Computed values

tetragonal TiSb2 (titanium diantimonide) (I4/mcm)
functional: r2SCAN
lattice constant a: 6.703 Å
lattice constant c: 5.801 Å
experiment: a = 6.65, c = 5.8 Å (CuAl2 type (C16))

trigonal Ge2 Sc2 Te5 (P-3m1)
functional: rev-vdW-DF2
lattice constant a: 4.170 Å
lattice constant c: 17.06 Å

hexagonal LiO (dilithium peroxide) (P-62m), nitrogen replacing oxygen (NO) (site 2 of 2), 1 out of 18
functional: PBEsol
lattice constant a: 5.334 Å
lattice constant c: 3.944 Å
mean distance from the doped site to its nearest neighbour: 1.411 Å
change in volume per atom: 0.571 %

rhombohedral Ge1 Pb4 Se1 Te4 (R3m)
functional: PBEsol
lattice constant a: 4.416 Å
lattice constant c: 54.63 Å
density: 8.050 g/cm³
mean distance to the nearest neighbour: 3.073 Å
shortest distance between two atoms: 2.949 Å

α-quartz germanium(IV) oxide
functional: PBE
lattice constant a: 5.086 Å
lattice constant c: 5.788 Å
density: 4.020 g/cm³
mean distance to the nearest neighbour: 1.780 Å
shortest distance between two atoms: 1.780 Å
experiment: a = 4.99, c = 5.65 Å (α, quartz type (C8)), density 4.228 g/cm³ (α-quartz type, 298 K)

monoclinic ordered In0.875Al0.125P0.25As0.75 (Pm), germanium replacing arsenic (GeAs) (site 6 of 6), Ge doping level: 8.33%
functional: PBE
lattice constant a: 8.585 Å
lattice constant b: 4.257 Å
lattice constant c: 12.25 Å
mean distance from the doped site to its 4 nearest neighbours: 2.655 Å
change in volume per atom: -0.059 %

HfO2 (P42/nmc), under +0.5% of biaxial strain in the (001) plane
functional: PBEsol
lattice constant a: 3.570 Å
lattice constant c: 5.121 Å

tetragonal Al5 Ni3 (P4/mmm)
functional: PBEsol
lattice constant a: 3.839 Å
lattice constant c: 6.907 Å

tetragonal K1 Li1 N2 Sn1 (P-4m2), gallium replacing tin (GaSn), 1 out of 6
functional: PBEsol
lattice constant a: 3.672 Å
lattice constant c: 6.197 Å
mean distance from the doped site to its 4 nearest neighbours: 2.006 Å
change in volume per atom: -1.665 %

CuZnO2 (P3m1), Cl substituting for O (site 2 of 6), 1 in 18
functional: r2SCAN
lattice constant a: 3.227 Å
lattice constant c: 15.87 Å
mean distance from the doped site to its 4 nearest neighbours: 2.393 Å
change in volume per atom: 3.572 %

monoclinic In5 N2 P3 (Cm)
functional: r2SCAN
lattice constant a: 6.778 Å
lattice constant b: 3.913 Å
lattice constant c: 16.34 Å

trigonal Bi2 Ge1 S7 Sb2 (P3m1)
functional: rVV10
lattice constant a: 4.008 Å
lattice constant c: 21.70 Å

cubic perovskite MgRbF3 (Pm-3m)
functional: PBE
lattice constant a: 4.129 Å
density: 3.933 g/cm³
mean distance to the nearest neighbour: 2.236 Å
mean distance from Mg to its 6 nearest neighbours: 2.065 Å

triclinic As2 In3 Sb1 (P1)
functional: r2SCAN
lattice constant a: 4.434 Å
lattice constant b: 7.671 Å
lattice constant c: 11.70 Å

monoclinic ordered Ge0.5Si2.5N4 (Pm), sulfur replacing nitrogen (SN) (site 3 of 8), 1 out of 16
functional: PBEsol
lattice constant a: 7.837 Å
lattice constant b: 2.982 Å
lattice constant c: 7.790 Å
mean distance from the doped site to its 3 nearest neighbours: 2.169 Å
change in volume per atom: 4.805 %

monoclinic Al1 As6 Ga3 In2 (Pm), cadmium replacing gallium (CdGa) (site 1 of 3), 1 out of 6
functional: PBEsol
lattice constant a: 7.103 Å
lattice constant b: 4.135 Å
lattice constant c: 10.18 Å
mean distance from the doped site to its 4 nearest neighbours: 2.572 Å
change in volume per atom: 1.305 %